Calculated properties

Mo(110) surface with a 1/2 ML (2×1) oxygen overlayer in threefold sites, surface Mo atom (bonded to O and 10 Mo, and to O of the adsorbate; 1.1 Å below the adsorbate-free surface's top heavy atom) beside the adsorbed product of the step H2O → OH* + H* (H2O dissociates at a bond to H), coverage 0.89 per nm²
functional: PBEsol ΔSCF on r2SCAN+rVV10 geometries
remark: the product may have lower forms
binding energy E_b of the molybdenum 3d5/2 level with respect to the Fermi energy after calibration to one experimental line: 228.12 eV
Mo 3d5/2 binding energy shift relative to the substrate peak: 0.22 eV